Calculated properties

At the ωB97X-D3(BJ) level, gaseous Mn2(CO)10⁻ (doublet, anion of: dimanganese decacarbonyl) shows a R_Mn–Mn of 3.411 Å and a minimum internuclear distance r_min(Mn–C) of 1.790 Å.
At the r²SCAN level, the complex of two manganese atoms replacing two cobalt atoms in Co (space group Fm-3m) (periodic simulation cell of 108 sites) shows a pair separation r(Mn–Mn) for the most stable structure identified of 4.98 Å.